Computed values

DFT-r2SCAN gives the (10-10) surface of InN (P63mc) (wurtzite structure, 18.4 Å slab, relaxed in the 1×1 cell, cut between atomic planes 2.05 Å apart, with In and N outermost on both sides) (remark: may be a surface state) an ionization potential (IP) of the highest occupied state of 5.24 eV.